Computed values

When an O atom (neighbours Ga at 1.86 Å (which has 4 O), Ga at 1.94 Å (6 O), Zn at 1.98 Å (4 O), In at 2.40 Å (6 O); 3.49 Å from the defect) at interstitial H (charge -1; as H on metal; nearest metals Zn at 1.7 Å, In at 2.0 Å, Ga at 2.5 Å, Zn at 3.0 Å and In at 3.1 Å) in amorphous In-Ga-Zn-O (In:Ga:Zn = 4:2:3) is calculated with r2SCAN ΔSCF (remark: not checked against measurements; a learned potential made the glass; usually not the lowest form at this charge; includes a lasting rearrangement of the glass; without the cell's charged background, about 0.2 eV higher per unit of positive charge), the XPS chemical shift ΔE$_{b}$ of the O 1s level relative to its mean in the defect-free film is 0.36 eV.

When an O atom (bonded to 3 Hf at 2.06 to 2.16 Å; 4.4 Å into the monoclinic HfO2(010) from the electrode's outer plane) in a stack of MIM structure with a monoclinic HfO$_{2}$(010) dielectric and TiN(001) electrodes is calculated with r2SCAN ΔSCF (remark: atoms' shifts narrowly missed their lab check; one small model of the interface; the stack has a lower, rebuilt form; the shift's zero is unsure by a few tenths of an eV), the O 1s binding energy shift relative to the average in monoclinic HfO$_{2}$(010) at 3 to 5.5 Å from the metal is 0.12 eV.